First-principles data

Ni4B3 deposited on aluminum arsenide (110) by r2SCAN with HSE06 band edges (remark: this method failed its lab check) -> Φ_Bn 0.81 eV, Φ_Bp 1.18 eV
orthorhombic titanium digermanide (010)/tetragonal gold(I) iodide (001) by r2SCAN+rVV10 with HSE06 band edges (remark: this method failed a lab check: a barrier's change between two metals on one substrate) -> Φ_Bn 1.28 eV, Φ_Bp 0.83 eV
pentatitanium trisilicide deposited on germanium(110) by r2SCAN with HSE06 band edges -> Φ_Bn 0.63 eV, Φ_Bp 0.02 eV
interface between titanium nitride (001) and fluorite-structured strontium fluoride (111) by r2SCAN+rVV10 with HSE06 band edges -> Φ_Bn 1.85 eV
P21212 Pd7Se4(010) on Fdd2 PtF4(110) by r2SCAN+rVV10 with HSE06 band edges (remark: this method failed a lab check: a barrier's change between two metals on one substrate) -> Φ_Bn 0.85 eV, Φ_Bp 2.45 eV
Fm-3m YP(100) on I-42d CuInTe2(001) by r2SCAN+rVV10 with HSE06 band edges (remark: this method failed a lab check: a barrier's change between two metals on one substrate) -> Φ_Bn 0.72 eV, Φ_Bp 0.11 eV
hexagonal molybdenum phosphide (0001)/cubic zinc selenide (110) by r2SCAN+rVV10 with HSE06 band edges (remark: this method failed a lab check: a barrier's change between two metals on one substrate) -> Φ_Bn 0.51 eV, Φ_Bp 1.83 eV
PtZn deposited on SiGe(001) by r2SCAN with HSE06 band edges (remark: this method failed its lab check) -> Φ_Bn 0.78 eV, Φ_Bp 0.25 eV
a-Hf0.9Zr0.1O2/4H-SiC interface by r2SCAN with hybrid band edges (remark: a learned potential made the glass; this method failed a lab check: barrier for electrons) -> conduction band offset ΔE_c (positive if lower in 4H-SiC) 0.935 eV
a-Sc0.6Hf0.4O1.7/4H-SiC interface by r2SCAN with hybrid band edges (remark: a learned potential made the glass; this method failed a lab check: barrier for electrons) -> conduction band offset ΔE_c (positive if lower in 4H-SiC) 0.77 eV
P4/mmm NbRu(101) on I-42d AgInSe2(110) by r2SCAN+rVV10 with HSE06 band edges (remark: this method failed a lab check: a barrier's change between two metals on one substrate) -> Φ_Bn -0.29 eV, Φ_Bp 1.17 eV
rhombohedral antimony(0001)/orthorhombic cadmium diphosphide (100) by r2SCAN+rVV10 with HSE06 band edges (remark: this method failed a lab check: a barrier's change between two metals on one substrate) -> Φ_Bn 1.41 eV, Φ_Bp 0.70 eV; vs observed: Sb on CdP2: Schottky barrier for electrons 0.94 eV (single crystal, 2e+16 carriers per cm³, n-type, metal deposited in vacuum, cleaved surface)
cubic LaNi2(100)/cubic spinel zinc thioaluminate (100) by r2SCAN+rVV10 with HSE06 band edges (remark: this method failed a lab check: a barrier's change between two metals on one substrate) -> Φ_Bn 0.53 eV, Φ_Bp 2.88 eV
hexagonal ZrNi3(0001)/cubic zirconia(111) by r2SCAN+rVV10 with HSE06 band edges (remark: this method failed a lab check: a barrier's change between two metals on one substrate) -> Φ_Bn 1.08 eV, Φ_Bp 3.92 eV
ScRh3 deposited on zinc oxide (0001) by r2SCAN with HSE06 band edges (remark: this method failed its lab check) -> Φ_Bn -0.31 eV, Φ_Bp 2.81 eV
scandium dihydride deposited on zinc selenide (001) by r2SCAN with HSE06 band edges (remark: this method failed its lab check) -> Φ_Bn 0.53 eV, Φ_Bp 1.76 eV